DFT results

## Fe3GaAl2 (space group P4/mmm)
PBEsol results
lowest q = 0 optical phonon frequency ν_opt (minus sign if imaginary): 158.9 cm⁻¹

## NaNiSO4F (space group C2/c), neutral Na vacancy, 32-atom cell, from the pure elements
r2SCAN+rVV10 results
remark: not the ground state; doubtful: it includes the strain energy of another functional's geometry
defect formation enthalpy ΔH_f: 5.0 eV

## Ba2PN3 (110) surface (space group Cmcm), 16.4 Å thick film
r2SCAN results
E_surf: 0.8 J/m²

## ZnBeGe2As4 (space group I-4)
PBEsol results
formation energy: -0.1 eV atom⁻¹

## AlB2-type ZrB2 (space group P6/mmm), La substituting for Zr, 1 in 8
LDA results
remark: doubtful: it includes the strain energy of another functional's geometry
substitution energy E_sub: 4.2 eV

## RhPdGa intermetallic (space group I4mm), substitutional Au on the Pd site, 1 of 9 replaced
r2SCAN results
unit-cell parameter a: 2.925 Å
c-axis length: 9.988 Å
avg. dopant–NN distance (13 neighbors): 2.828 Å
change in cell volume per atom: 0.857 %

## Sn3TaS4Se4 (space group Pm)
r2SCAN+D3(BJ)+SOC results
N(E) within ~0.4 eV of E_F: 0.234 states/eV per atom

## TaHf2SSe5, neutral vacant Hf site (next to 2 S and 4 Se) in a sheet, 27-atom simulation cell
r2SCAN results
remark: doubtful
vacuum work function: 6.0 eV